{"formula": "K3V(O2)4", "sg": "I-42m, tetragonal", "xc": "r²SCAN shifted to the HSE06 gap", "refractive index at 589 nm (E ⊥ c)": 1.78, "RI at 589 nm (along c)": 1.82}
{"formula": "PtAg2", "sg": "P-3m1, trigonal", "xc": "DFT (r2SCAN)", "Pt 5d contribution to N(E_F) in states per eV per Pt atom": 0.57, "Ag 4d contribution to N(E_F) in states per eV per Ag atom": 0.039}
{"formula": "CsLa(SO4)2", "sg": "P21/c, monoclinic", "xc": "DFT (r2SCAN)", "sulfur 3p occupation number per atom": 1.2, "occupied S 3p band center relative to the valence band maximum [eV]": -5.89, "oxygen 2p occupation number per atom": 4.8, "occupied O 2p band center relative to the valence band maximum [eV]": -2.59}
{"formula": "Rh2PdCu9", "sg": "P4/mmm, tetragonal", "xc": "DFT (r2SCAN)", "V/N [Å³ per atom]": 12.2}